{"formula": "N dangling bond (two Si back-bonds) carrying added H in the interface region of Si3N4 on polar Al0.25Ga0.75N", "case": "3.4 Å into the amorphous Si3N4 from interface 2, the N face, (000-1), of Al0.25Ga0.75N against Si3N4", "xc": "HSE06", "remark": "one site in one model; a lower structure may be missing; the defect moves or rebonds away from this site; not checked against measurements", "E_bind(H) referenced to H interstitial 5.7 Å deep in a-Si3N4, EF = EC of Al0.25Ga0.75N, positive for binding [eV]": -0.34}